DFT results

Crystal	Symmetry	System	Functional	Remark	Result
ruthenium tungsten oxide RuWO$_{5}$	Pmma	neutral Ru-on-W antisite (Ru$_{W}$), 28-atom cell	DFT-PBEsol	-	density of states within about 0.4 eV of the Fermi level 0.404 states/eV per atom
CaZnSbH	R-3m	(11-20) surface, 8.6 Å film	HISS+SOC	-	ionization potential 4.74 eV
SrCdAsI	R-3m	-	HSE06+D3	-	calculated band gap 1.44 eV
AuCu$_{8}$ intermetallic	I4/mmm	-	PET-OMAD-S (machine-learned potential)	-	bulk modulus 153 GPa
A15 trichromium silicide	-	-	DFT-r2SCAN	-	density of states within about 0.4 eV of the Fermi level 0.650 states/eV per atom
hafnium tantalum vanadium sulfide HfTaV$_{2}$S$_{8}$	P2/m	-	HSE06+D3(BJ)	-	calculated band gap 0.00 eV
LaYO$_{3}$ (lanthanum yttriate)	R-3	-	OFR2	-	energy of formation -3.58 eV per atom
Mn3Re3Cd2Ge4	Cmmm	-	optB86b-vdW	doubtful: it includes the strain energy of another functional's geometry	energy of mixing from Mn3CdGe2 and Re3CdGe2 in the P6/mmm structure -14.93 meV/atom
σ-dinickel diphosphate	-	(010) face, 14.7 Å film	DFT-PBEsol	not the ground state	largest spin moment on one atom 1.631 μB
magnesium lanthanum silicide MgLaSi$_{2}$	I4$_{1}$/amd	Zr-for-La substitution (Zr$_{La}$), 1 in 8	DFT-PBEsol	-	lattice constant a 4.238 Å; lattice constant c 36.64 Å; mean distance from the doped site to its 14 nearest neighbours 3.283 Å; change in volume per atom -2.041 %
MoSi2-type Au2Al	I4/mmm	-	vdW-DF	-	density of states within about 0.2 eV of the Fermi level 0.232 states/eV per atom; mean Fermi velocity 11.97 10⁵ m/s
rhombohedral sodium metaniobate	R3c	Pb-for-Na substitution (Pb$_{Na}$), 1 in 8	DFT-PBEsol	doubtful	substitution energy 2.16 eV